First-principles data

Crystal, Space group, Theory, Reflectance (450 nm) [%], Reflectance (550 nm) [%], Reflectance (633 nm) [%], Reflectance (650 nm) [%]
KV4O10, Cmcm, r2SCAN+U, 17, 17, 13, 13
rhombohedral Ca₂AgAtO₆, R3, DFT-r2SCAN, 12, 15, 12, 12
cubic LaYPd₄, F4̄3m, DFT-r2SCAN, 53, 53, 58, 61
orthorhombic YAu₂Al₅, Immm, DFT-r2SCAN, 65, 63, 61, 62
tetragonal LaCo₂GeB, I4mm, DFT-r2SCAN, 46, 41, 50, 51
MoCo2B4, Immm, DFT-r2SCAN, 48, 56, 59, 60
monoclinic Sr₅Rh₂Zn₅, C2/m, DFT-r2SCAN, 52, 53, 54, 54
monoclinic TiTaS₄, C2/m, r2SCAN+rVV10, 26, 40, 39, 39
orthorhombic Ti₃Ge, Pmmn, DFT-r2SCAN, 49, 54, 55, 56
hexagonal TaCoGa, P6̄2m, DFT-r2SCAN, 54, 55, 57, 57
tetragonal CaMg₁₄Zr, P4/mmm, DFT-r2SCAN, 77, 74, 76, 76
orthorhombic Ca₇Rh₂Au₂, Imm2, DFT-r2SCAN, 49, 56, 57, 57
V5GaC2, Immm, DFT-r2SCAN, 53, 53, 55, 56
monoclinic La₂Pd₆As, C2/m, DFT-r2SCAN, 45, 46, 49, 50
tetragonal Y₂CuIn₈, P4/mmm, DFT-r2SCAN, 68, 71, 72, 72
monoclinic La₈NiAg₂, C2/m, DFT-r2SCAN, 61, 67, 67, 67